DFT results

Calculations on V2GeO6 in C2/m with HSE06 (remark: doubtful: it includes the strain energy of another functional's geometry) yield a ΔHf of -2.22 eV per atom. With r2SCAN+rVV10, we obtain for BaIrO3 in C2/c a ΔHf of -1.85 eV per atom. With WC, we obtain for NaKRbSb in F-43m (remark: doubtful: it includes the strain energy of another functional's geometry) a ΔHf of -0.41 eV per atom. With MACE-MPA-0 (machine-learned potential), we obtain for LaY3Lu4O12 in Pm a ΔHf of -3.72 eV per atom. With r2SCAN, we obtain for In8Si3GeO4 in C2 a ΔHf of -0.51 eV per atom. With SCAN+rVV10, we obtain for Cu2PtCo in I-4m2 (remark: doubtful: it includes the strain energy of another functional's geometry) a ΔHf of -0.05 eV per atom. Calculations on Ta2Nb3V2C7 in R3m with rev-vdW-DF2 (remark: doubtful: it includes the strain energy of another functional's geometry) yield a ΔHf of -0.62 eV per atom. Calculations on PdNi3ZrHf2As4 in Cm with PBEsol yield a ΔHf of -0.71 eV per atom. With SevenNet-l3i5 (machine-learned potential), we obtain for CuTi4Te8 in F-43m a ΔHf of -0.65 eV per atom. Calculations on FeV4S4 in I4/m with r2SCAN (remark: doubtful: it includes the strain energy of another functional's geometry) yield a ΔHf of -0.92 eV per atom. With PBEsol, we obtain for TiNbSi4 in C2/m a ΔHf of -0.59 eV per atom. With r2SCAN+D3(BJ)-ATM+SOC, we obtain for WMoS2Se2 in P2/m (remark: doubtful: it includes the strain energy of another functional's geometry) a ΔHf of -0.83 eV per atom. Calculations on PbLiNaK2O4 in Cm with vdW-DF-cx (remark: doubtful: it includes the strain energy of another functional's geometry) yield a ΔHf of -1.51 eV per atom. Calculations on GaGeTe3 in P-31m with SCAN+rVV10 yield a ΔHf of -0.09 eV per atom. With SevenNet-l3i5 (machine-learned potential), we obtain for Cu2AgAlNi12 in P-1 a ΔHf of -0.03 eV per atom. With WC, we obtain for TaV5C4 in C2/m (remark: doubtful: it includes the strain energy of another functional's geometry) a ΔHf of -0.55 eV per atom. Calculations on SnAl2LaSi in Cmcm with r2SCAN yield a ΔHf of -0.29 eV per atom. With PBEsol, we obtain for Sr2OTe in Cmcm a ΔHf of -2.20 eV per atom. With r2SCAN, we obtain for Ti3ZrN4H4 in I4mm a ΔHf of -0.89 eV per atom. With r2SCAN+rVV10, we obtain for ordered Ta5Ge2.5Si0.5 in I422 a ΔHf of -0.47 eV per atom. With PBEsol, we obtain for Al3RaBa2Si3H3 in R3 a ΔHf of -0.46 eV per atom. Calculations on Al5Zn3 in R-3m with HSE06 yield a ΔHf of 0.02 eV per atom. With r2SCAN+rVV10, we obtain for Ni2Ti4P3 in Amm2 a ΔHf of -1.16 eV per atom. Calculations on PtLa2Se in R-3m with PET-OMAD-S (machine-learned potential) yield a ΔHf of -1.54 eV per atom.